Calculated properties

intermetallic MoCuZn2 (space group P4/mmm, no. 123) (spin-orbit: if heavy) was studied in isotropic Eliashberg theory in r²SCAN, where its r2SCAN superconducting transition temperature from isotropic Eliashberg theory including any spin-orbit correction equals 0.0 K.

Within r²SCAN+rVV10 with independent particles and HSE06's gap, at long wavelengths, Ba2 In1 Sb1 Se5 (space group Cmc21, no. 36) is found to have a Δn(ω→0) in the IPA of 0.244 and a long-wavelength refractive index (IPA) of 2.80.

La3PbN (lanthanum lead nitride) (space group Pm-3m, no. 221) was studied in the bands' velocities (r²SCAN, with PBEsol's spin-orbit correction), where its ωp (r2SCAN + SOC correction, if any) equals 3.99 eV.

Within DFT (r2SCAN), C40 NbSi2 (space group P6222) is found to have a net magnetization of 0.0 Bohr magnetons per atom.

Pr3GaSe2 (space group Immm) was studied in DFT (r2SCAN), where its formation enthalpy equals -1.7 eV/atom.

Within r²SCAN+U, Ba1 Cu4 O16 Sr1 V4 (space group I-42d, no. 122) is found to have a shear modulus of elasticity of 30 GPa and a Young's modulus of elasticity of 79 GPa.

Within DFT (r2SCAN), BaIn2Te4 (barium indium telluride) (space group Cccm, no. 66) is found to have an electronic contribution to the dielectric constant from r2SCAN of 7.47.

the B6 Ga1 O18 Sr6 Y1(11-20) surface (space group R-3, no. 148) was studied in DFT (r2SCAN), where its surface energy equals 1.0 J/m^2.